compound, space group, method, remark, result
FeBiF4, "P4/nnc, No. 126", r2SCAN meta-GGA, -, largest atomic moment 3.37 μB; magnetisation 0.00 T; lead of parallel spins over the best other order -1 meV per magnetic atom
NiMg5Bi2O9, "Aem2, No. 39", r2SCAN+U, -, largest atomic moment 1.65 μB; magnetisation 0.00 T; lead of parallel spins over the best other order -78 meV per magnetic atom
La7Ni8InO16(O2)8, P1, r2SCAN+U, the magnetic order is undecided, largest atomic moment 1.02 μB; magnetisation 0.08 T; lead of parallel spins over the best other order -1 meV per magnetic atom
MoZn4In7Sn4Sb16, P-4, r2SCAN+rVV10, -, largest atomic moment 2.00 μB; magnetisation 0.03 T; size of the spin polarisation at Fermi level 96 %; lead of parallel spins over the best other order 18 meV per magnetic atom